Computed values

1. HgPoSe2 (space group C2/m): r²SCAN+D3(BJ) formation energy per atom -0.18 eV/atom
2. Al3P2Sb (space group Imm2): HSE volume 23.1 Å3/atom
3. Sc5Ni4Zn (space group P4/mmm), (110) surface, 6.7 Å film: HSE computed E_gap 0.00 eV
4. YScIn2N4 (yttrium scandium indium nitride) (space group I-4m2), (100) facet, t_film = 11.8 Å: N12-SX CBM depth below vacuum 2.34 eV